Computed values

| Compound | Space group | Case | experimental value | Method | Result |
|---|---|---|---|---|---|
| TiMoS3Se | Cm | - | - | r²SCAN | mean density of states in a window of roughly ±0.2 eV centred on E<sub>F</sub> 0.544 states/eV per atom |
| Bi1 Ga2 Rh4 Sb1 V4 | I-4 | - | - | PBEsol | volume per atom 17.1 Å³/atom |
| germanium(IV) oxide (GeO<sub>2</sub>) | I-42d | - | GeO2 (amorphous): optical gap = 5.63 eV | HISS | theoretical energy band gap 6.86 eV |
| NbMoCu | P4/nmm | - | - | HSE06 | mean density of states in a window of roughly ±0.2 eV centred on E<sub>F</sub> 0.535 states/eV per atom |
| MoNAs | Cmc21 | - | - | HSE06 | volume per atom 12.3 Å³/atom |
| C1 N5 V6 | Amm2 | constrained to the Ta<sub>6</sub>CN<sub>5</sub> lattice | - | r²SCAN | average nearest-neighbour interatomic distance 2.018 angstrom; mean distance between the V site and its first-shell neighbors 2.150 angstrom |
| ordered Mg<sub>0.25</sub>Zn<sub>0.75</sub>Se<sub>0.5</sub>Te<sub>0.5</sub> | P3m1 | -1.2% isotropic strain within the (0001) plane | - | evGW@r²SCAN | theoretical energy band gap 2.28 eV |
| ordered BaFeRhSb<sub>0.5</sub>As<sub>1.5</sub> | C2 | - | - | r²SCAN+rVV10 | ΔH<sub>f</sub> -0.61 eV/atom |